Simulation summary

## rhombohedral Ca₃Ni₇Si₂ (R-3m, No. 166)
DFT (r2SCAN) results
Debye temperature derived from elastic moduli: 411.0 K

## orthorhombic YB₂C (Pbam, No. 55), P(B) defect (next to 1 B and 2 C), substitution level 1/16
DFT (PBEsol) results
DOS within ~0.4 eV of E_F: 0.221 states/eV per atom

## hexagonal SnZnS₂ (P6₃mc, No. 186), two-dimensional (2D) nanosheet, 1L
HISS results
theoretical band gap E_g: 1.67 eV

## Sr₄Ca₃, film with its surfaces parallel to the (110) planes, film thickness ~10 Å, {110}-oriented with respect to the parent cubic axes
DFT (r2SCAN) results
DOS within ~0.2 eV of E_F: 1.389 states/eV per atom

## orthorhombic Ba₂CaF₆ (Immm, No. 71), (010) face, slab thickness = 5.9 Å
DFT (r2SCAN) results
electron affinity χ: 1.90 eV

## Pd5Sn (Cmmm), neutral Pd vacancy (site 3 of 3), 36-atom cell, Pd-rich
DFT (r2SCAN) results
E_f: 1.18 eV

## trigonal HfZrN (P3m1, No. 156)
DFT (PBEsol) results
elastic modulus C13: 98.19 GPa
elastic modulus C33: 330.6 GPa
elastic modulus C44: 38.12 GPa
ν_H: 0.333
polycrystalline longitudinal sound velocity: 5.023 km/s
polycrystalline shear wave velocity: 2.512 km/s

## Sr5Bi3O (Fmmm), Sn substituting for Bi (9-fold site), 1 in 12
DFT (PBEsol) results
remark: doubtful: the cells may differ in a second way, such as a distortion that only some of them made, so their differences needn't come from the stated change
DOS within ~0.4 eV of E_F: 0.208 states/eV per atom

## MgLa7 (Fm-3m), neutral Mg vacancy, 32-atom cell
WC results
DOS within ~0.4 eV of E_F: 1.441 states/eV per atom

## ScPdGa (P-6m2), (11-20) surface, 6.5 Å film
hybrid DFT (HSE06) results
remark: doubtful: it includes the strain energy of another functional's geometry
surface energy σ: 1.65 J m-2

## monoclinic YCu₆Ga₆ (C2/m, No. 12), V(Ga)× defect (site 2 of 3), 26 atoms/cell
hybrid DFT (HSE06) results
DOS within ~0.4 eV of E_F: 0.257 states/eV per atom

## tetragonal silver monochloride (P4₂/mnm, No. 136), (100) face, slab thickness = 3.5 Å
PBEsol+D3(BJ) results
remark: doubtful: it includes the strain energy of another functional's geometry
surface energy σ: 0.24 J m-2